Calculated properties

HSE06 ΔSCF on r²SCAN+rVV10 geometries predicts that a surface Hf atom (bonded to 4 O and 2 F, and to O of the adsorbate; 0.9 Å below the adsorbate-free surface's top heavy atom) beside intact adsorbed MoO2Cl2 on F-terminated monoclinic HfO2(001) (7.6 bridging F/nm²) (coverage 0.95 per nm²) (remark: its lab check passed, but had no case like this; one of several forms of this termination; the surface is metastable, as it has a lower form; partly dissociated, with a bond stretched by over 18%; less sure for a transition metal in a compound) has a core-level Hf 4f7/2 binding-energy shift (relative to the substrate's own line) of 0.10 eV.
HSE06 ΔSCF on r²SCAN+rVV10 geometries gives a Hf atom (in C6H17HfN2; bonded to H and 2 N, and to 2 O of the surface) of the adsorbed product of the step O-Hf(NEtMe)3* + H2 → O-HfH(NEtMe)2* + HNEtMe (earlier: Hf(NEtMe)4 binds at O-H and loses NEtMe as HNEtMe) on α-cristobalite SiO2(101) with 4.9 single silanols per nm² (coverage 0.61 per nm²) (remark: not checked against measurements; the product may have lower forms; less sure for a transition metal in a compound) a core-level Hf 4f7/2 binding-energy shift (relative to Hf bonded to 4 N in gaseous Hf(NEtMe)4) of 0.80 eV.